With r2SCAN+rVV10 with HSE06 band edges, we obtain for a film of SrF2 (111) on SiO2 (001) [I-42d] a barrier height for holes going from SrF2 to SiO2 of -0.228 eV and a barrier height for electrons going from SiO2 to SrF2 of 1.02 eV.